Calculated properties

1. HfTi2O6 (space group C2/m): r²SCAN+rVV10 density 5.38 g/cm³, energy above competing phases 83 meV/atom, cohesive energy 7.19 eV/atom
2. pyrophyllite dehydroxylate (Al2Si4O11): r²SCAN+U+rVV10 density 2.62 g/cm³
3. KAgIn2O4 (space group P-3m1): r²SCAN density 6.25 g/cm³, energy above competing phases -1 meV/atom, cohesive energy 4.00 eV/atom
4. ScHf2TaC4 (space group P4/mmm): r²SCAN density 10.82 g/cm³, energy above competing phases 74 meV/atom, cohesive energy 7.78 eV/atom, states at Fermi level 0.17 per eV per atom
5. V2O5 (space group P4_2/m): r²SCAN+D4 density 3.84 g/cm³, energy above competing phases 68 meV/atom; vs measured: V2O5 (orthorhombic, Pmmn): density = 3.36 g/cm³
6. BaSiBO4F (space group P2_1/c): r²SCAN density 4.00 g/cm³, energy above competing phases 74 meV/atom, cohesive energy 6.29 eV/atom
7. Sr2CaF6 (space group P-3m1): r²SCAN+rVV10 density 4.03 g/cm³, energy above competing phases 12 meV/atom, cohesive energy 5.54 eV/atom
8. Lu5Pd2Cu (space group I4/mcm): r²SCAN density 10.45 g/cm³, energy above competing phases 52 meV/atom, cohesive energy 4.71 eV/atom, states at Fermi level 0.79 per eV per atom
9. LuAuO2 (space group R-3m): r²SCAN density 10.74 g/cm³, energy above competing phases 58 meV/atom, cohesive energy 5.78 eV/atom
10. GaAl3Te4 (space group P3m1): r²SCAN+rVV10 density 4.42 g/cm³, energy above competing phases 4 meV/atom, cohesive energy 3.47 eV/atom
11. ThTe4 (space group I222): r²SCAN+rVV10 density 7.16 g/cm³, cohesive energy 4.03 eV/atom
12. InCl (space group Pm-3m): r²SCAN+rVV10 density 4.66 g/cm³, energy above competing phases 58 meV/atom, cohesive energy 2.93 eV/atom; vs measured: InCl (P213): density = 4.2 g/cm³, cohesive energy = 2.95 eV per atom